Ti<sub>3</sub>Mo<sub>3</sub>Co<sub>7</sub> [R3m], (11-20) in-plane biaxial strain of +1.5%
functional: DFT-PBE
density of states within about 0.4 eV of the Fermi level: 1.236 states/eV per atom

CuPt-ordered InP<sub>0.5</sub>As<sub>0.5</sub> [R3m]
functional: HSE03
computed smallest direct gap: 0.472 eV

ScPO<sub>4</sub> [I-4]
functional: DFT-PBEsol
remark: doubtful
hole mass (harmonic mean over directions): 2.008 m_e

MgCd<sub>2</sub>TeO<sub>6</sub> [Fm-3m]
functional: CHGNet 0.3.0 (machine-learned potential)
volume: 12.2 Å³/atom

ordered InSb<sub>0.25</sub>As<sub>0.75</sub> [P3m1]
functional: DFT-PBEsol
volume: 29.8 Å³/atom

ordered PbSe<sub>0.5</sub>Te<sub>0.5</sub> [P4mm], -1% strain applied along the [001] axis
functional: DFT (LDA)
energy relative to the unstrained cell: 0.863 meV/atom
uniaxial stress, positive in tension: -0.951 GPa

GeSi<sub>2</sub>N<sub>4</sub> [Cc], (001) in-plane biaxial strain of -1%
functional: GFN1-xTB (tight binding)
remark: doubtful
hole mass (harmonic mean over directions): 2.682 m_e

Ga<sub>4</sub>TeSe<sub>2</sub>S [P3m1], ordering with P3m1 symmetry, 12% of pairs unlike
functional: r²SCAN+D4
remark: doubtful: it includes the strain energy of another functional's geometry
energy relative to the P3m1 order with 25% unlike pairs: -0.364 meV/atom

BaRuO2S [P4/mmm]
functional: DFT-PBEsol
formation energy: -1.42 eV/atom

ZrZn<sub>2</sub>Al [P4/mmm]
functional: revPBE
density of states within about 0.2 eV of the Fermi level: 0.340 states/eV per atom
mean Fermi velocity: 5.970 10⁵ m/s

Bi3Sb3SeS2Te6, sheet, -0.8% biaxial strain in its plane
functional: PBE+D3(BJ)
remark: doubtful
ionization potential: 4.96 eV

GeSi<sub>7</sub>C<sub>7</sub>Sn [P3m1], -1% strain applied along the [0001] axis
functional: DFT (LDA)
volume: 11.8 Å³/atom

CsCl-type TlBr [Pm-3m]
functional: DFT-PBEsol
remark: without LO-TO splitting
highest zone-center phonon: 40 cm-1
expt.: zone-centre TO phonon 43 cm⁻¹ (table mostly at 300 K)

Ge<sub>2</sub>BiInTe<sub>5</sub> [R3m], at p = 3 GPa
functional: DFT (LDA)
density of states within about 0.2 eV of the Fermi level: 0.274 states/eV per atom

InSbTe<sub>3</sub>, ultrathin sheet
functional: DFT-PBE
remark: doubtful
electron affinity: 4.58 eV

ordered ZnS<sub>0.8</sub>Te<sub>0.2</sub> [I-4m2], (001) in-plane biaxial strain of +0.5%
functional: DFT-PBEsol
hole mass (harmonic mean over directions): 0.460 m_e
energy relative to the unstrained cell: 0.199 meV/atom
mean in-plane stress, positive in tension: 0.422 GPa

YScTa2O8 [P2]
functional: SevenNet-l3i5+D3(BJ) (machine-learned potential)
bulk modulus: 132 GPa

PdAu<sub>4</sub> [C2/m]
functional: DFT-PBEsol
computed band gap: 0.00 eV

L10 FePt [P4/mmm]
functional: optB88-vdW
computed band gap: 0.00 eV

MnTe, ultrathin sheet, using the CuTe cell parameters
functional: DFT-PBE
density of states within about 0.2 eV of the Fermi level: 0.793 states/eV per atom
spin polarisation near the Fermi level: 5.38 %
largest spin moment on one atom: 1.853 μB

PbSi7C8 [R3m]
functional: GFN1-xTB (tight binding)
electron effective mass: 0.75 m_e

Cd<sub>2</sub>SnS<sub>2</sub>Se [Imm2]
functional: DFT (LDA)
volume: 21.4 Å³/atom

ordered MgS<sub>0.875</sub>Se<sub>0.125</sub> [P3m1], -0.5% strain applied along the [0001] axis
functional: DFT-PBEsol
hole mass (harmonic mean over directions): 0.717 m_e
energy relative to the unstrained cell: 0.121 meV/atom
uniaxial stress, positive in tension: -0.329 GPa

WMoSe<sub>2</sub>Te<sub>2</sub> [Imm2], +3% strain applied along the [001] axis
functional: DFT-PBE
hole mass (harmonic mean over directions): 1.021 m_e